Calculated properties

BN [F-43m], Be on B's site next to a vacancy of N, charge -1, spin 1/2, about Cs symmetry, nucleus: Be with 3 N at 1.67 to 1.70 Å, part of the defect, 2.48 Å from the atom with the most spin
functional: r2SCAN on HSE06 geometries
⁹Be isotropic hyperfine interaction constant a: 5.95 MHz
dipolar hyperfine coupling constant T of ⁹Be (A∥ = a_iso + 2T): -0.97 MHz
⁹Be nuclear quadrupolar coupling constant CQ: 0.74 MHz
local spin population from Voronoi analysis: 0.026 electrons